Calculated properties

HSE06 ΔSCF on r2SCAN geometries predicts that a defect pair of a gallium-on-arsenic antisite defect and magnesium on the gallium site in zinc-blende GaAs [F-43m, #216] (charge +3, atom: As with 4 Ga at 2.49 to 2.53 Å and 1 Mg at 2.74 Å, 2.7 Å from the defect) (remark: such values missed their lab check; one k-point can split like atoms by about 0.3 eV) has an As 3d core-electron binding energy shift (ΔCEBE) relative to the pristine lattice of 0.81 eV.